First-principles data

1. BaUO3 (Pnma): r²SCAN D_calc 8.15 g/cc, energy above the convex hull of competing phases -31 meV per atom, cohesive energy 6.62 eV per atom; vs experiment: BaUO3 (cubic perovskite, Pm-3m): density = 8.25 g/cm³
2. Zr8O3N2 (C2/m): r²SCAN D_calc 6.93 g/cc, energy above the convex hull of competing phases 56 meV per atom, cohesive energy 6.83 eV per atom, electronic density of states at the Fermi level N(E_F) 0.30 per eV per atom
3. Sr2NiWO6 (I4/m): r²SCAN E_f -2.64 eV per atom
4. ScNi2Ge (P63/mmc): phonons alone in r2SCAN, at 300 K electron mean free path λ at 300 K (r2SCAN, with any SOC correction) 8.3 nm, intrinsic (phonon-limited) resistivity ρ at 300 K 15.19 μΩ-cm
5. LaGeSe3 (P21/c): r2SCAN+rVV10 total magnetic moment per atom 0.00 μ_B/atom
6. Mg3Se2S (P-3m1), temperature: 300: r²SCAN max. principal κ_L (300 K, BTE, r2SCAN) 4.99 W/m·K, directionally averaged lattice thermal conductivity κ_l at 300 K for a monoisotopic composition (Peierls–Boltzmann equation, r2SCAN) 4.99 W/m·K, four-phonon (4ph) share of scattering among the phonons responsible for heat transport at 300 K from the Peierls–Boltzmann equation in r2SCAN 10.7 %, κ-weighted median phonon MFP (r2SCAN, BTE, 300 K) 20.1 nm, BTE-calculated LTC along the a axis at 300 K using r2SCAN 4.99 W/m·K, κ_L along b at 300 K (r2SCAN, phonon BTE) 4.99 W/m·K
7. AgCdInSe3 (I-42d): HSE06 calculated bandgap 1.05 eV
8. AgBi3 (R-3m): r2SCAN+rVV10 total magnetic moment per atom 0.00 μ_B/atom
9. InCrTeO6 (P-31c): r²SCAN atomic volume 11.4 A^3/atom
10. WC-type niobium nitride: r²SCAN (remark: only rough, in a semimetal) intermediate-to-maximum principal plasma frequency ratio 1
11. CsLa2AgS4(131) slab (Cmcm): r2SCAN+rVV10 surface energy γ 0.64 J/m^2
12. Zn3SeS2 (Cc): strained cells' stresses (r2SCAN) longitudinal modulus C_L as entered in AMSET 119 GPa
13. GeSeS (P21/c): r2SCAN+D4 D_calc 3.83 g/cc, energy above the convex hull of competing phases 16 meV per atom; vs experiment: GeSeS (β): density = 3.6 g/cm³ (phase obtained by shock compression)
14. Hf3Si2 (P4/mbm): r2SCAN+rVV10 atomic volume 17.8 A^3/atom
15. Hf3GeN (Cmcm): r²SCAN r2SCAN resistivity of a square wire of width 8 nm at 300 K 28.9 μΩ-cm
16. Bi3Te2Se2 (R-3m): HSE06, intrinsic part, bands filled at 300 K spin Hall conductivity (HSE06) 103 ħ/e S/cm, unconventional spin Hall conductivity (HSE06, spin polarisation along the spin flow) 4 ħ/e S/cm